{"formula": "gaseous HCOOMe", "case": "name: methyl formate", "xc": "B2GP-PLYP-D3(BJ)//ωB97X-D3(BJ)", "remark": "not checked against measurements; the ion is at best metastable", "adiabatic EA (anion relaxes to weakly associated fragments) [eV]": -0.12, "anion vertical detachment energy (anion consists of loosely bound fragments) [eV]": 4.05}
{"formula": "gaseous InH(NMe3)", "case": "name: hydrido(trimethylamine)indium", "xc": "CCSD(T)//ωB97X-D3(BJ)", "remark": "not checked against measurements; the ion is at best metastable; a dipole-bound anion wouldn't show in this basis", "adiabatic EA (anion relaxes to weakly associated fragments) [eV]": -0.13}
{"formula": "gaseous SiH(nPr)", "case": "name: hydrido(propyl)silicon", "xc": "ωB97M-V//ωB97X-D3(BJ)", "remark": "not checked against measurements", "adiabatic electron affinity [eV]": 0.65}
{"formula": "gaseous Te(SMe)", "case": "name: (methanethiolato)tellurium", "xc": "ωB97M-V//ωB97X-D3(BJ)", "remark": "not checked against measurements", "adiabatic electron affinity [eV]": 1.92}
{"formula": "gaseous SnCl(OMe2)", "case": "name: chloro(dimethyl ether)tin", "xc": "ωB97M-V//ωB97X-D3(BJ)", "remark": "not checked against measurements", "adiabatic EA (anion relaxes to weakly associated fragments) [eV]": 1.00}
{"formula": "gaseous AsH2(CF3)", "case": "name: (trifluoromethyl)arsine", "xc": "r²SCAN-D4//ωB97X-D3(BJ)", "remark": "not checked against measurements; the ion is at best metastable", "adiabatic electron affinity [eV]": -0.12, "vertical detachment energy of the anion [eV]": 1.29}
{"formula": "gaseous YCl(SMe)", "case": "name: chloro(methanethiolato)yttrium", "xc": "ωB97M-V//ωB97X-D3(BJ)", "remark": "not checked against measurements", "adiabatic electron affinity [eV]": 1.36}
{"formula": "gaseous Al(tBu)Cl2", "case": "name: (tert-butyl)dichloroaluminium", "xc": "r²SCAN-D4//ωB97X-D3(BJ)", "remark": "not checked against measurements", "adiabatic electron affinity [eV]": 1.11, "vertical detachment energy of the anion [eV]": 2.06}
{"formula": "gaseous NHEt", "case": "name: ethylaminyl radical", "xc": "ωB97M-V//ωB97X-D3(BJ)", "adiabatic electron affinity [eV]": 0.52}
{"formula": "gaseous NbH", "case": "name: niobium monohydride", "xc": "r²SCAN-D4//ωB97X-D3(BJ)", "remark": "not checked against measurements; a ground state's spin is unsure", "adiabatic electron affinity [eV]": 0.53, "vertical detachment energy of the anion [eV]": 0.53}
{"formula": "gaseous NbCl4(CO)", "case": "name: carbonyltetrachloroniobium", "xc": "ωB97M-V//ωB97X-D3(BJ)", "remark": "not checked against measurements", "adiabatic electron affinity [eV]": 3.05}
{"formula": "gaseous GaMe2(NiPr2)", "case": "name: (diisopropylamido)dimethylgallium", "xc": "B2GP-PLYP-D3(BJ)//ωB97X-D3(BJ)", "remark": "not checked against measurements; the ion is at best metastable", "adiabatic electron affinity [eV]": -0.27, "vertical detachment energy of the anion [eV]": 0.53}
{"formula": "gaseous Cu(NH3)", "case": "name: amminecopper", "xc": "CCSD(T)//ωB97X-D3(BJ)", "remark": "not checked against measurements; the ion is at best metastable", "adiabatic electron affinity [eV]": 0.46, "vertical detachment energy of the anion [eV]": 0.52}
{"formula": "gaseous Y(vinyl)2", "case": "name: divinylyttrium", "xc": "ωB97M-V//ωB97X-D3(BJ)", "remark": "not checked against measurements", "adiabatic electron affinity [eV]": 0.70}
{"formula": "gaseous IrH2", "case": "name: iridium dihydride", "xc": "CCSD(T)//ωB97X-D3(BJ)", "remark": "not checked against measurements; a ground state's spin is unsure", "adiabatic electron affinity [eV]": 1.07, "vertical detachment energy of the anion [eV]": 1.06}
{"formula": "gaseous TaCl4", "case": "name: tantalum tetrachloride", "xc": "B2GP-PLYP-D3(BJ)//ωB97X-D3(BJ)", "remark": "not checked against measurements; a ground state's spin is unsure", "adiabatic electron affinity [eV]": 1.74, "vertical detachment energy of the anion [eV]": 2.20}